DFT results

BSe (Fmm2, orthorhombic), sheet, thickness of 4 layers by r²SCAN+D3(BJ) => electron affinity 3.0 eV
LiSrBi(100) surface (Pnma, orthorhombic), 12.1 Å thick film by HSE06 => electron affinity 3.1 eV
EuZnSbF (P4/nmm), (100) surface, 8.5 Å film by HSE12 (remark: doubtful: this k-mesh is coarse for a metal) => electron affinity 2.3 eV
Ba2NiF6, (0001) film, about 9 Å thick (on the ordered crystal's own axes), with Pb for the outermost Ba by r2SCAN => electron affinity 2.6 eV
CaLa2ZrO6 (R-3), (10-10) surface, 6.9 Å film by HISS+SOC => electron affinity 1.6 eV
Ca$_{2}$CdSb$_{2}$(100) surface (Pnma, orthorhombic), 10.7 Å thick film by AM05 => electron affinity 2.0 eV
Pb$_{4}$SnSeTe$_{4}$(110) surface (I4mm, tetragonal), 12.7 Å thick film by r2SCAN => electron affinity 3.5 eV
HgZnSSe(11$\bar{2}$0) surface (R3m, rhombohedral), 8.1 Å thick film by PBEsol => electron affinity 4.4 eV
Sb$_{2}$S$_{2}$Te (R$\bar{3}$m, rhombohedral), sheet, thickness of 2 layers by HSE06+D3 => electron affinity 4.7 eV
Cd$_{3}$Zn$_{2}$S$_{3}$Se$_{2}$(100) surface (Imm2, orthorhombic), 4.0 Å thick film by HSE06 => electron affinity 3.3 eV
ordered In$_{0.5}$Ga$_{0.5}$Se (C2/m, monoclinic), sheet, 1 monolayer by rev-vdW-DF2 => electron affinity 4.5 eV
fergusonite GdNbO$_{4}$(110) surface, 14.4 Å thick film by HSEsol => electron affinity 1.3 eV
CrPO$_{5}$ (P4/n, tetragonal), sheet, thickness of 2 layers by optPBE-vdW => electron affinity 6.2 eV
ThIrBi (F-43m), (110) surface, 9.6 Å film by HSE06 => electron affinity 3.2 eV
HgGeSe(100) surface (Pmn2$_{1}$, orthorhombic), 11.6 Å thick film by PBEsol+D3(BJ) => electron affinity 4.4 eV
SnZnSSe (R3m, rhombohedral), sheet, 1 monolayer by rSCAN (remark: doubtful) => electron affinity 3.9 eV
CsCuF$_{3}$(100) surface (P4/mbm, tetragonal), 9.7 Å thick film by HSE06 (remark: doubtful: this k-mesh is coarse for a metal) => electron affinity 4.4 eV
MgCN2 (R-3m), (11-20) surface, 8.2 Å film by LDA => electron affinity 2.2 eV
Ag$_{2}$CdGeSe$_{2}$Te$_{2}$(110) surface (Fmm2, orthorhombic), 9.2 Å thick film by HSE06 => electron affinity 4.1 eV
LiBeN (P21/c), (001) surface, 7.1 Å film by N12 => electron affinity 3.3 eV
Cd2OSe (Pnma), (100) surface, 9.0 Å film by r²SCAN+D4 => electron affinity 4.6 eV
SrI$_{2}$(010) surface (Pbca, orthorhombic), 22.7 Å thick film by PBEsol => electron affinity 2.8 eV
FrNaH$_{2}$(100) surface (P4/nmm, tetragonal), 4.5 Å thick film by HSE06 => electron affinity 0.8 eV
Ca$_{3}$CrN$_{3}$(001) surface (Cmcm, orthorhombic), 10.0 Å thick film by r2SCAN => electron affinity 2.7 eV
Zr$_{2}$Ni$_{2}$GaSb(110) surface (I$\bar{4}$2d, tetragonal), 4.2 Å thick film by HSE06 => electron affinity 3.6 eV
MgHg$_{2}$Zn$_{2}$Te$_{5}$(11$\bar{2}$0) surface (R3m, rhombohedral), 4.5 Å thick film by AM05 => electron affinity 3.1 eV
Sb4SeTe5, neutral Te vacancy (site 2 of 3) in a sheet, 20-atom cell by PBEsol (remark: doubtful) => electron affinity 4.4 eV
La$_{2}$FeAlO$_{6}$(100) surface (I4/m, tetragonal), 8.1 Å thick film by PBEsol (remark: not the ground state) => electron affinity 4.5 eV
MgZn$_{3}$SSe$_{3}$(010) surface (Cm, monoclinic), 10.0 Å thick film by LDA => electron affinity 4.1 eV
ordered AlAs$_{0.6}$Sb$_{0.4}$(010) surface (Imm2, orthorhombic), 10.4 Å thick film by HSE06 => electron affinity 4.4 eV
KMoPO5Cl (P4/nmm), (100) surface, 6.4 Å film by rMS-RPBEl => electron affinity 3.4 eV
VSe2H, sheet by HSE06 => electron affinity 4.0 eV